{"formula": "Ti2Nb", "sg": "I4/mmm, #139", "xc": "HSE03+SOC", "calculated energy gap [eV]": 0.0, "expt.": "Ti2Nb (phase not stated): band gap = 0 eV (a metal, no gap)"}
{"formula": "BeMgZn2S4", "sg": "P-42m", "case": "-1% biaxial strain in the (100) plane", "xc": "HSE06", "calculated energy gap [eV]": 4.1}
{"formula": "Mg5Se2Te3", "sg": "I-4m2, #119", "case": "+1.6% uniaxial strain along [001]", "xc": "HSE06", "calculated energy gap [eV]": 3.0}
{"formula": "MgCu2GeSe4", "sg": "I-42m, #121", "xc": "HSE06", "calculated energy gap [eV]": 1.3}